DFT results

* 4H-SiC in P63mc, Ta on Si's site, 4H polytype, quasi-cubic (k) Si site, charge +1, no free-carrier scattering, averaged over directions: r²SCAN + T-matrix and Boltzmann transport (remark: this method missed its lab check on dopants that give free carriers; the defect's scattering is probably a little low) lattice thermal conductivity at 300 K (1e17 defects/cm³) 421 W/(m K), lattice thermal conductivity at 300 K (1e18 defects/cm³) 382 W/(m K), lattice thermal conductivity at 300 K (1e19 defects/cm³) 283 W/(m K), lattice thermal conductivity at 300 K (1e20 defects/cm³) 133 W/(m K)
* (111)-oriented CoSi₂ with a bare surface ending in the atomic planes Si, Co, Si, surface Si atom (bonded to 3 Co and 3 Si, and to N of the adsorbate; 0.1 Å below the adsorbate-free surface's top heavy atom) beside intact adsorbed aniline, coverage 0.91 per nm²: r²SCAN on r²SCAN+rVV10 geometries Bader charge of Si (ground state) 0.83 e, Bader charge of Si (with the core hole, counting its charge) -0.05 e
* clean Si(001)-(2×1) surface, reaction Sn (adatom) + Si (top layer) → Sn (top layer) + Si (adatom) (incorporation of an adatom), 2.36 nm² cell: r²SCAN+rVV10 (remark: not checked against measurements) incorporation energy (negative if favourable) 0.19 eV
* Σ29 (423)[11-2] symmetric tilt grain boundary in fluorite NiSi2: RPBE (remark: not checked against measurements) work of separation 1.18 J/m²
* near-interfacial V_O in an amorphous Al₂O₃/InGaZn₄O₇ bilayer, both layers amorphous, 2.6 Å into the amorphous InGaZn4O7 from interface 2, at a site bonded to 3 In, Fermi level at the VBM of amorphous InGaZn4O7, against O2 molecules: r2SCAN (remark: one site in one model; not converged with the cell's size; a lower structure may be missing; not checked against measurements) formation energy (charge +2) 0.87 eV
* gas-phase reaction InH2(NiPr2) → InH2(NHiPr) + propene: r²SCAN-D4//PBE0-D3(BJ) (remark: not checked against measurements) reaction enthalpy at 298 K 64.8 kJ/mol
* amorphous indium gallium zinc oxide with an atomic ratio of In:Ga:Zn = 1:4:1, Ga atom (bonded to 5 O; 2.78 Å from the defect) at an O vacancy holding two H (charge 0; as two H on metals; the missing O was bonded to 3 Ga; nearest metals Ga at 1.8 Å, Ga at 2.0 Å, Ga at 2.4 Å, Ga at 2.8 Å and Zn at 3.2 Å): HSE06 on r²SCAN geometries (remark: such values missed their lab check; a learned potential made the glass; the sign means little, as η is near 1) quadrupole coupling C_Q of ⁷¹Ga 9.6 MHz
* Pd2Si in P-62m, F migration by the interstitial mechanism: RPBE on rescaled r²SCAN geometries (remark: not checked against measurements) migration barrier for diffusion along [001] (without zero-point energy) 1.33 eV, migration barrier for diffusion along [001] (with zero-point energy from r2SCAN) 1.33 eV
* Sn on Ga's site with added H near the interface of amorphous SiO2 on amorphous InGaZnO4 (model 2), 3.9 Å into the amorphous InGaZnO4 from interface 1: r2SCAN (remark: one site in one model; this method missed its lab check) O-H bond length (charge state +2) 1.036 Å, harmonic O-H stretch wavenumber (charge state +2) 2345 cm-1, harmonic O-D stretch wavenumber (charge state +2) 1707 cm-1
* single rhenium adatom on an unsupported perfect monolayer of h-BN: rev-vdW-DF2 on r²SCAN+rVV10 geometries (remark: not checked against measurements; assumes that the spin changes freely) barrier to pass through the sheet from where it lands 4.31 eV
* amorphous indium gallium zinc oxide with an atomic ratio of In:Ga:Zn = 1:3:6, Ga atom (bonded to 4 O; 3.02 Å from the defect) at an O vacancy holding one H (charge +1; as H on metal; the missing O was bonded to 2 Ga and 2 Zn; nearest metals Ga at 1.9 Å, Zn at 2.1 Å, Zn at 2.5 Å, Ga at 3.0 Å and Zn at 3.1 Å): r2SCAN (remark: such values missed their lab check; a learned potential made the glass) quadrupole coupling C_Q of ⁷¹Ga 21.7 MHz, field-gradient asymmetry η 0.62
* bare Ru(0001) surface, reaction Ru(EtCp)2 → C14H17Ru* + H* (by C-H scission; Ru(EtCp)2 = bis(ethylcyclopentadienyl)ruthenium) at a full inhibitor layer of chlorotrimethylsilane (bound by SiMe3Cl → SiC3H8Cl* + ½ H2; 1.9 per nm²), less one molecule per cell,, 1.57 nm² cell, gas at 10 Pa: transition-state theory on rev-vdW-DF2//r²SCAN+rVV10 (remark: not checked against measurements; an unconfirmed saddle; assumes that the H is carried off; the inhibitors move aside, over an unknown barrier; the reference layer relaxed to a lower form; with estimated vibrations) log10 of the net rate per site in s⁻¹, ignoring competing reactions (150 °C) 4.2, log10 of the net rate per site in s⁻¹, ignoring competing reactions (250 °C) 4.1, log10 of the net rate per site in s⁻¹, ignoring competing reactions (350 °C) 4.1
* polar orthorhombic (Pca21) HfO2 with Al on 6.25% of the cation sites and Ta on 6.25% of the cation sites, (001) film at 0% biaxial strain, one quasi-random Hf28Al2Ta2O64 cell: r²SCAN+rVV10 density 10.213 g/cm³, effective polar phonon frequency 307 cm-1
* gaseous GeH2(C2H4), name: (ethylene)dihydridogermanium: binary-encounter-Bethe (BEB) theory on Hartree-Fock orbitals with an ωB97M-V threshold (remark: not checked against measurements) total electron-impact ionization cross section at 10 eV 0.564 Å², total electron-impact ionization cross section at 12 eV 1.29 Å², total electron-impact ionization cross section at 15 eV 2.75 Å², total electron-impact ionization cross section at 20 eV 4.93 Å², total electron-impact ionization cross section at 30 eV 7.91 Å², total electron-impact ionization cross section at 50 eV 9.87 Å²
* the reaction RhHCl2* + H* → RhCl2* + H2* on Al/Rh-terminated RhAl(110): harmonic transition-state theory on RPBE//rev-vdW-DF2 log10 of the forward rate constant in s⁻¹ (200 °C, per site at unit coverages) 6.3, log10 of the forward rate constant in s⁻¹ (300 °C, per site at unit coverages) 7.5, log10 of the forward rate constant in s⁻¹ (400 °C, per site at unit coverages) 8.4, log10 of the backward rate constant in s⁻¹ (300 °C, per site at unit coverages) 8.1
* gaseous NiCl2(NHMe2), name: dichloro(dimethylamine)nickel: binary-encounter-Bethe (BEB) theory on Hartree-Fock orbitals with an ωB97M-V threshold (remark: not checked against measurements; its ionization threshold is unsure; Hartree-Fock's electronic state may differ from DFT's) electron-impact ionization rate coefficient (Maxwellian electrons, kT = 2 eV) 3.1e-16 m³/s, electron-impact ionization rate coefficient (Maxwellian electrons, kT = 3 eV) 2.8e-15 m³/s, electron-impact ionization rate coefficient (Maxwellian electrons, kT = 5 eV) 2e-14 m³/s, electron-impact ionization rate coefficient (Maxwellian electrons, kT = 10 eV) 1.1e-13 m³/s